{"formula": "amorphous InGaZnO4", "case": "In atom (bonded to 4 O; 3.70 Å from the defect) at an O vacancy holding one H (charge +1; as H on metal; the missing O was bonded to 2 In and 1 Ga; nearest metals Ga at 1.9 Å, In at 2.1 Å, In at 2.7 Å, In at 3.5 Å and In at 3.6 Å)", "xc": "HSE06 on r2SCAN geometries", "remark": "such values missed their lab check, which had only other elements; a learned potential made the glass", "¹¹⁵In quadrupolar coupling constant C_Q [MHz]": -150}